{"compound": "trigonal Ti₃TaGe₂C₂", "space_group": "P3m1", "method": "the Boltzmann equation for a metal (r2SCAN, scaled by Ziman's formula, with PBEsol's spin-orbit correction)", "phonon contribution to the resistivity at 77 K from Ziman's formula with the r2SCAN functional and any spin-orbit coupling (SOC) correction [μΩ-cm]": 2.62}
{"compound": "CaAgZn", "space_group": "C2/m", "system": "(31-2) surface", "method": "r²SCAN", "WF [eV]": 3.31}